DFT results

formula  symmetry  system  method  result
VPtGa  I4mm  (110) surface, 9.8 Å film  HISS  near-Fermi-level density of states (DOS, window half-width ≈ 0.2 eV) 0.415 states/eV per atom
Pt1 Se6 Sn1 V1  Cm  -  r²SCAN  near-Fermi-level density of states (DOS, window half-width ≈ 0.2 eV) 0.400 states/eV per atom; electron spin polarization in an energy window around E_F 54.77 %; maximum atom-resolved spin moment 1.592 μB
(110)-oriented Ag2 Cu1 surface  P4/nmm  8.0 Å film  r²SCAN  near-Fermi-level density of states (DOS, window half-width ≈ 0.2 eV) 0.284 states/eV per atom
Al2 Ni1 Ru2  I4mm  -  MVS  near-Fermi-level density of states (DOS, window half-width ≈ 0.2 eV) 1.046 states/eV per atom